compound	space group	system	method	remark	result
stannite Cu2ZnGeSe4	I-42m	Ti substituting for Cu, 1 in 8	DFT-r2SCAN	doubtful: the moment doesn't fit the electron count, so bands are partly filled on this k-mesh	net μ<sub>spin</sub> per cell 1.524 Bohr magnetons; maximum site-projected spin moment 1.280 Bohr magnetons
HfPt2	I4/mmm	(001) surface, 13.0 Å film	DFT-PBEsol	-	density of electronic states g(E) within roughly 0.2 eV on either side of the Fermi level 0.559 states/eV per atom